According to AM05, a Mo substitutional on Sn in cubic SnO2 (Pa-3) (12.5% Mo doping) (remark: doubtful: the moment doesn't fit the electron count, so bands are partly filled on this k-mesh) has a total spin moment per cell of 1.531 μ_B and a max. atomic spin moment ms of 1.076 μ_B.

At the DFT (PBEsol) level, neutral Ga on the Co site in orthorhombic BaCoGa4 (Pmma) (24-atom supercell, referenced to the pure elements) shows a formation enthalpy of 0.78 eV.

According to DFT (r2SCAN), a neutral Rb vacancy in Rb3OI (P63/mmc) (30-atom cell) has an average outward movement of the atoms coordinating the defect site of 0.218 Å and a largest host-atom relaxation distance of 0.275 Å.

According to DFT (r2SCAN), neutral Au on the Pt site in trigonal Ba6Pt2Au (P-31m) (periodic cell with 27 atoms) has an average outward movement of the atoms coordinating the defect site of 0.119 Å and a largest host-atom relaxation distance of 0.121 Å.

According to DFT (r2SCAN), orthorhombic Zr2Ru3PdSi3(010) (Amm2) (thickness t = 21.7 Å) has an electronic DOS in a window of about ±0.2 eV centered on the Fermi energy of 0.531 states/eV per atom.

At the HISS+SOC level, the (100) surface of ZrAu3 (Pmmn) (9.6 Å film) shows an electronic DOS in a window of about ±0.2 eV centered on the Fermi energy of 0.491 states/eV per atom.

According to DFT (r2SCAN), a Ge substitutional on Al in cubic TiTcPtAl (F-43m) (25% Ge doping) has a cell parameter a of 6.138 Å, an average nearest-neighbor distance at the 8-coordinate dopant site of 2.668 Å and a relative change in volume per atom of 0.459 %.

According to DFT (PBEsol), a neutral S self-interstitial in tetragonal HfGaS (P4/nmm) (48-atom supercell, referenced to the pure elements) has a formation enthalpy of 1.27 eV.

According to DFT (r2SCAN), tetragonal HfFeNiSi2 (I-4m2) has an E_f of -0.60 eV per atom.

According to DFT (r2SCAN), tetragonal Ti2Pt9Zn (P4/mmm) has a cell parameter a of 3.914 Å and a lattice constant c of 11.70 Å.

At the r2SCAN+D3(BJ) level, a sheet of Sc2BiSbTe6 (Pm) (1 layer) (remark: doubtful) shows an E_vac − E_CBM of 3.46 eV.

According to DFT (PBEsol), a Zr substitutional on Hf in tetragonal HfTiAl2 (P4/mmm) (1 in every 8 substituted) has an electronic DOS in a window of about ±0.4 eV centered on the Fermi energy of 0.803 states/eV per atom.